DFT results

We ran r2SCAN+rVV10 on rev-vdW-DF2 geometries on an ordered monolayer of the carboxylic acid C3H6O2 (R-COOH → RCOO* + ½ H2, R = ethyl) on pristine (110) facet of Mo (molecules packed at 3.58 per nm², 1 to a cell) (remark: this kind of calculation missed its lab check; such changes were mostly too negative; a carboxylate has bent over, and binds through its carbon too) and found that its ΔWF upon coating is -1.03 eV.

We ran scalar-relativistic Hartree-Fock on a pair of neutral Se atoms in vacuum (lowest electronic state found, relative to the separated-atom limit) (remark: not checked against measurements) and found that its two-body interaction energy at 2 Å separation is -1.061 eV.

When the gas-phase dissociative ionization e⁻ + MoFCl3 → MoCl3⁺ + F + 2 e⁻ is calculated with r2SCAN-D4//ωB97X-D3(BJ) (remark: not checked against measurements), the thermochemical threshold at 0 K is 13.64 eV.

We ran r2SCAN+rVV10 on tetrakis(dimethylamido)hafnium adsorbed on a full inhibitor layer of HCOOH (bound by HCOOH + OH* → CHO2* + H2O; 4.1 per nm²), less one molecule per cell, on amorphous SiO2 with 4.1 OH per nm² (1.45 nm² cell) (remark: not checked against measurements; one patch of a glass that a learned potential made; the slab has a lower form) and found that its molecular adsorption energy (negative if bound) is -1.11 eV.

We ran r2SCAN+rVV10 on substitutional Ti on the W site in freestanding 2H-WS2 monolayer (remark: depends on the cell's size; such values missed their lab check) and found that its (1+/0) CTL above the VBM is -0.18 eV, its (1+/0) CTL below the CBM is 2.15 eV and its (+1/0) transition level referenced to vacuum is -6.13 eV.

When partially Cl-substituted Si(110):H (one H per top Si atom, 7.2 H nm⁻² exchanged for Cl) (1.25 nm² supercell) is calculated with r2SCAN+rVV10, the initial mean Bader charge of surface Si later bonded to 1 added Cl is 0.67 e, the mean Bader charge of surface Si bonded to 1 added Cl, after modification is 0.67 e, the mean interatomic distance, prior to modification, along the Si–Si back bonds that stay intact, for surface Si binding 1 added Cl is 2.346 angstrom and the mean Si–Si back-bond length after modification, intact back bonds of surface Si bonded to 1 added Cl is 2.335 angstrom.

We ran r2SCAN + transition-state theory on V_O in a-In-Ga-Zn-O (In:Ga:Zn = 1:1:2) (structure 3, 162 atoms per cell) (remark: a learned potential made the glass; not checked against measurements) and found that its activation energy for defect diffusion (charge +2, 100–400 °C) is 1.31 eV and its log10 of the pre-exponential factor of the diffusion coefficient in cm²/s, q = +2, from 100 to 400 °C is -0.8.

When Cl at the Σ13 (431)[-111] symmetric tilt grain boundary in fcc Cu (1.02 solute atoms per nm²) is calculated with DFT-r2SCAN (remark: this method missed its lab check), the solute segregation energy from its most stable site in bulk Cu to the most favourable segregation site (negative for exothermic segregation) is -1.25 eV.

When the aqueous cleavage of the Si-Si bond of Si(SiH3)2(OH)-SiH3 (a cluster model of silicon) by two HF (3 further explicit waters, etchant at 1 mol/L, its parts already together, associative path) is calculated with r2SCAN-D4/SMD//B3LYP-D4 (remark: this method missed its lab check; in ωB97M-V/SMD it lies below a neighboring minimum, so is no barrier from that side), the free energy of the third transition state (2 hydrogen transfers) relative to the isolated reactants at 25 °C is 76.9 kJ mol⁻¹.

We ran r2SCAN + harmonic transition-state theory on a Ga dangling bond (backed by three N) near the interface of Si3N4 on the polar faces of GaN (0.6 Å into the GaN from interface 1, the Ga face, (0001), of GaN against Si3N4, total charge 0, reaction: Ga-H → bare Ga + H on a nearby anion) (remark: one path at one site in one model; only H's modes are counted; no tunnelling; not checked against measurements) and found that its ratio of forward rate constants for H and D, kf(H)/kf(D), at 125 °C is 2.0, its ratio of forward rate constants for H and D, kf(H)/kf(D), at 400 °C is 1.7, its reverse-rate isotope ratio, H over D, at T = 125 °C is 4.0 and its reverse-rate isotope ratio, H over D, at T = 400 °C is 2.3.

We ran DFT-r2SCAN on C on O's site next to interstitial H in monoclinic HfO2 in P21/c (on the O site with 4 Hf neighbours at a mean 2.20 Å, net spin 1 μB at charge 0 and 0 μB at charge -1, in a metastable form at charge 0) (remark: one charge is never the lowest (negative U)) and found that its generalised configuration coordinate offset ΔQ between the 0 and -1 charge states is 2.38 amu^½ Å and its maximum ionic displacement between the 0 and -1 charge states is 0.20 angstrom.

When the reaction MoO2Cl2 → MoO2Cl* + Cl* at a full inhibitor layer of (dimethylamino)trimethylsilane (bound by SiMe3(NMe2) → SiC5H14N* + ½ H2; 1.9 per nm²) on clean (0001) surface of ruthenium (surface cell area 1.57 nm²) is calculated with optB88-vdW//r2SCAN+rVV10 (remark: not checked against measurements; the inhibitors move aside, over an unknown barrier), the adsorbed-product state energy with respect to the isolated reactants is -2.65 eV.

We ran rev-vdW-DF2//r2SCAN+rVV10 on CO on clean β-Ga2O3(010) (coverage 0.73 × 10¹⁴ cm⁻², molecular state) (remark: the surface is metastable, as it has a lower form; a bond of the surface opens) and found that its E_slab+ads − E_slab − E_ads,free is -1.39 eV.

We ran B2GP-PLYP-D3(BJ)//ωB97X-D3(BJ) on the gas-phase dissociation AlMe2(OEt) → AlMe(OEt) + CH3 (remark: not checked against measurements) and found that its bond dissociation energy at 0 K is 3.44 eV.

When gaseous BF3(PMe3) (name: trifluoro(trimethylphosphine)boron) is calculated with ωB97X-D3(BJ), the B–F interatomic distance (central atom to ligand) is 1.385 angstrom, the boron–phosphorus distance is 2.040 angstrom, the θ(F–B–F) is 113 degrees, the F-B-P bond angle (min.) is 105 degrees and the ∠(F–B–P)_max is 106 degrees.

We ran DFT-r2SCAN on an O atom (neighbours Ga at 1.85 Å (which has 4 O), In at 2.12 Å (5 O), In at 2.15 Å (5 O); 3.6 Å from the defect) at an O vacancy (charge 0; the missing O was bonded to 3 In and 1 Ga; nearest metals Ga at 1.4 Å, In at 1.9 Å, In at 2.2 Å, In at 2.6 Å and Ga at 3.4 Å) in InGaZnO4 in the amorphous state (remark: such values missed their lab check; a learned potential made the glass) and found that its NQCC C_Q for ¹⁷O is 4.52 MHz and its ηQ is 0.41.

When the reaction H3PO4 + Ti(OH)3(OTiF3) → TiF3(OP(O)(OH)2) + Ti(OH)4 in aqueous solution (1 M undissociated species in pure water, implicit solvent only) is calculated with r2SCAN-D4/SMD//B3LYP-D4 (remark: checked against only a few measurements), the G(products) − G(reactants) at 25 °C is 25.1 kJ mol⁻¹.

We ran PBE0-D3(BJ)//ωB97X-D3(BJ) on BBr3 + BH3 → BHBr2 + BH2Br (gas-phase ligand exchange) (remark: not checked against measurements) and found that its enthalpy of the singlet transition state for step 1 of 2 relative to the separated reactants at 298 K is -20.4 kJ mol⁻¹.

When bis(ethylcyclopentadienyl)ruthenium adsorbed on a full inhibitor layer of aniline (bound by aniline → C6H6N* + ½ H2; 4.5 per nm²), less one molecule per cell, on clean TiN(100) (surface cell area 1.78 nm²) is calculated with optB88-vdW//r2SCAN+rVV10 (remark: not checked against measurements; its electronic state is in doubt), the molecular adsorption energy (negative if bound) is -1.06 eV.

When an ordered monolayer of the thiol C6H6S (R-SH → RS* + H*, R = phenyl, H* on a surface anion) on unmodified WO3(001) in the monoclinic phase (molecules packed at 1.84 per nm², 1 to a cell) is calculated with rev-vdW-DF2 (remark: this kind of calculation missed its lab check; protons moved, so the layer isn't quite the equation's product), the height of the monolayer's topmost atom above that of the uncoated surface, excluding hydrogen atoms is 2.9 angstrom.

We ran LAK on r2SCAN geometries on an O atom (bonded to 3 In; to 3 In and 1 Ga without the defect; 1.65 Å from the defect) at interstitial H (charge -1; as a hydroxyl; nearest metals Ga at 2.5 Å, Ga at 2.7 Å, In at 2.8 Å, In at 3.0 Å and Ga at 3.2 Å) in amorphous In-Ga-Zn-O (In:Ga:Zn = 2:3:1) (remark: such values missed their lab check; a learned potential made the glass; it may ionize in a larger cell; metals trap two of the electrons, and in HSE06 such forms are almost never as stable as charge +1) and found that its NQCC C_Q for ¹⁷O is 2.48 MHz.

We ran DFT-r2SCAN on InGaZnO4:Nb (R3m) at a doping concentration of 7.7×10²⁰ cm⁻³ (6.25% of Ga replaced) (crystal with Ga and Zn in separate layers, periodic array of neutral dopants, at the undoped r2SCAN lattice, site symmetry m) (remark: not checked against measurements; another form is close in energy, and other methods may prefer it) and found that its mean lattice strain Δa/a on cell relaxation is 0.319 %, its stress-free strain along c is 0.278 %, its lattice strain perpendicular to the c axis upon cell relaxation is 0.340 %, its doping-induced linear strain coefficient β (ε = βN) is 4.17 Å^3 and its calculated bandgap shift caused solely by the dopants' lattice strain is -0.036 eV.

When gaseous MoF2(OH) (name: difluoro(hydroxo)molybdenum) is calculated with CCSD(T)//ωB97X-D3(BJ) (remark: not checked against measurements), the VIE is 9.30 eV, the AIE is 8.69 eV and the vertical first electron affinity is 0.90 eV.

We ran ωB97M-V/SMD//B3LYP-D4 on the aqueous cleavage of the Sn-O bond of Sn(CH3)(OH)2-OSn(OH)2CH3 (a cluster model of a tin-oxo resist) by HF with H3O⁺ (3 additional explicit water molecules, 1 M preassociated etchant, incoming ligand binds to the metal first) (remark: this method missed its lab check; the metal has fewer neighbors than in many solids, so may react far more easily than its film; the metal may hold too few waters; ωB97M-V's barriers on metals are below measured ones; forms with a further bridge, which can be much lower, were left out) and found that its overall free-energy barrier ΔG‡ (25 °C, largest climb from the reactants or any earlier minimum) is 45.4 kJ mol⁻¹ and its lg(k/s⁻¹) per bond from Eyring theory at 25 °C and c(preassociated etchant) = 1 mol/L is 4.8.